{"compound": "Cs₂YScSe₄", "space_group": "No. 164", "method": "r²SCAN", "E_f [eV/atom]": -1.93}
{"compound": "AgCo₄Ni₃", "space_group": "No. 156", "method": "GGA-PBEsol", "E_f [eV/atom]": 0.13}
{"compound": "Mg₂AgO₆Cl", "space_group": "No. 146", "method": "r²SCAN", "E_f [eV/atom]": -0.84}
{"compound": "Cu₃Bi₃Te₅Se", "space_group": "No. 8", "method": "GGA-PBEsol", "E_f [eV/atom]": -0.06}
{"compound": "RbTlSc₂Se₄", "space_group": "No. 187", "method": "rSCAN", "remark": "doubtful: it includes the strain energy of another functional's geometry", "E_f [eV/atom]": -1.65}
{"compound": "ZrAg₂Ga", "space_group": "No. 225", "method": "DFT-LDA", "remark": "doubtful: it includes the strain energy of another functional's geometry", "E_f [eV/atom]": -0.18}
{"compound": "La₂FeIn", "space_group": "No. 123", "method": "r²SCAN", "remark": "doubtful: it relaxed to a cell whose proportions differ from the given one's by over 8%", "E_f [eV/atom]": -0.12}
{"compound": "Pb₂Mg₃SnS₆", "space_group": "No. 156", "method": "HSE", "E_f [eV/atom]": -0.95}
{"compound": "MgZnC₂N₄", "space_group": "No. 166", "method": "RPA@r2SCAN", "remark": "doubtful: it includes the strain energy of another functional's geometry", "E_f [eV/atom]": -0.34}
{"compound": "4Hc-tantalum diselenide", "space_group": "No. 186", "method": "vdW-DF2", "E_f [eV/atom]": -0.72}
{"compound": "CuCNO", "space_group": "P63mc", "method": "GGA-PBEsol", "E_f [eV/atom]": -0.12}
{"compound": "Mg₂SnSiN₄", "space_group": "No. 40", "method": "PBEsol+D3(BJ)", "remark": "doubtful: it includes the strain energy of another functional's geometry", "E_f [eV/atom]": -0.98}
{"compound": "Sn₄H₈N₂S₂", "space_group": "No. 15", "method": "r2SCAN+rVV10+SOC", "E_f [eV/atom]": 0.20}
{"compound": "LaMg₂Si₂", "space_group": "No. 164", "method": "optB88-vdW", "E_f [eV/atom]": -0.38}
{"compound": "Rb₂InBiI₆", "space_group": "No. 146", "method": "r²SCAN", "E_f [eV/atom]": -1.15}
{"compound": "NbIrPb", "space_group": "F-43m", "method": "PET-OMat-S (machine-learned potential)", "E_f [eV/atom]": -0.12}
{"compound": "Li₂TiI₆", "space_group": "No. 162", "method": "vdW-DF-C09", "E_f [eV/atom]": -1.60}
{"compound": "Mg3Zn2S2Te3", "space_group": "Imm2", "method": "BEEF-vdW", "E_f [eV/atom]": -0.88}
{"compound": "BeZn₃Te₄", "space_group": "No. 121", "method": "HSE", "E_f [eV/atom]": -0.57}
{"compound": "Pb₂Sn₂SeTe₃", "space_group": "No. 12", "method": "GGA-PBEsol", "E_f [eV/atom]": -0.36}
{"compound": "CuInSnSe₄", "space_group": "No. 74", "method": "MACE-MPA-0 (machine-learned potential)", "E_f [eV/atom]": -0.39}
{"compound": "Zn₂MoO₄", "space_group": "No. 15", "method": "N12", "remark": "doubtful: it includes the strain energy of another functional's geometry", "E_f [eV/atom]": -1.46}
{"compound": "Ruddlesden–Popper potassium tetrafluoronickelate(II)", "method": "RPA@r2SCAN", "remark": "not the ground state", "E_f [eV/atom]": -2.67}
{"compound": "In₂AsAl₂P₅", "space_group": "No. 119", "method": "DFT-LDA", "remark": "doubtful: it includes the strain energy of another functional's geometry", "E_f [eV/atom]": -0.20}
{"compound": "Eu2Zn2GeSn", "space_group": "P-6m2", "method": "HSE", "remark": "doubtful: it relaxed to a cell whose proportions differ from the given one's by over 8%", "E_f [eV/atom]": -0.57}
{"compound": "Ba₂BiSb₃Se₈", "space_group": "No. 8", "method": "r2SCAN+D3(BJ)", "E_f [eV/atom]": -0.87}
{"compound": "Ag₃VTe₄", "space_group": "No. 215", "method": "DFT-LDA", "remark": "doubtful: it includes the strain energy of another functional's geometry", "E_f [eV/atom]": -0.03}
{"compound": "SrMgPd2Si2", "space_group": "P-3m1", "method": "r²SCAN", "E_f [eV/atom]": -0.70}
{"compound": "CsRbPdSi₂", "space_group": "No. 156", "method": "DFT-LDA", "E_f [eV/atom]": 0.04}
{"compound": "V₂Se₃", "space_group": "No. 148", "method": "GGA-PBEsol", "E_f [eV/atom]": -0.72}
{"compound": "HgCu2SbS4", "space_group": "I-42m", "method": "r²SCAN", "E_f [eV/atom]": -0.22}
{"compound": "Ti₃MoSi₄", "space_group": "No. 6", "method": "OFR2", "remark": "doubtful: it includes the strain energy of another functional's geometry", "E_f [eV/atom]": -0.62}